DFT results

r2SCAN predicts that a hexagonal Be$_{3}$Tc(11$\bar{2}$0) slab (P6$_{3}$/mmc, #194) has an E$_{vac}$ − E$_{F}$ of 5.06 eV.

HSE06 gives orthorhombic LuSBr (Pmmn, #59) a volume per atom of 32.5 Å^3/atom.

r2SCAN+rVV10 gives orthorhombic HfBaTe$_{3}$ (Pnma, #62) a density of 6.95 g/cm³, an energy relative to competing phases of 0 meV atom⁻¹ and a crystal binding energy relative to isolated atoms of 4.71 eV per atom.

RPBE predicts that a monoclinic Tc$_{9}$CrAs$_{19}$Te(10$\bar{1}$) slab (Pm, #6) has an OH adsorption energy using the revised PBE functional of Hammer, Hansen and Nørskov of 0.06 eV and a RPBE adsorption energy of H relative to that of OH of 0.03 eV.

r2SCAN gives Ac2ThV2N6 (I4/mmm) an E$_{form}$ of -1.53 eV per atom.

r2SCAN predicts that KAg3GaTa3O12 (R-3m) has a magnetic moment of 0.10 μB per atom.

r2SCAN+rVV10 gives trigonal Al$_{6}$TlZr$_{6}$C$_{9}$Sb$_{2}$ (P$\bar{3}$m1, #164) a density of 5.98 g/cm³, an energy relative to competing phases of 40 meV atom⁻¹, a crystal binding energy relative to isolated atoms of 6.26 eV per atom and a density of states at the Fermi energy of 0.21 per eV per atom.

HSE06 gives monoclinic Ti$_{2}$LiN$_{3}$ (C2/m, #12) a theoretical bandgap energy of 0.60 eV.

r2SCAN gives orthorhombic BiAsO$_{3}$ (Pna2$_{1}$, #33) a density of 6.44 g/cm³ and a crystal binding energy relative to isolated atoms of 4.04 eV per atom.

HSE06 predicts that tetragonal W$_{2}$AcTlO$_{8}$ (I$\bar{4}$, #82) has a theoretical direct band gap of 4.48 eV and a theoretical band gap in the presence of spin-orbit coupling of 4.43 eV.

r2SCAN+U gives orthorhombic PtNi$_{2}$Ba$_{3}$O$_{9}$ (Pnma, #62) a density of 6.84 g/cm³ and an energy relative to competing phases of 6 meV atom⁻¹.

When SnPt (niggliite, nickeline group, P63/mmc) is measured, the density is 13.18 g/cm³. r2SCAN+rVV10 predicts that cubic SnPt (Pm$\bar{3}$m, #221) has a density of 14.13 g/cm³, a crystal binding energy relative to isolated atoms of 4.98 eV per atom and a density of states at the Fermi energy of 0.464 per eV per atom.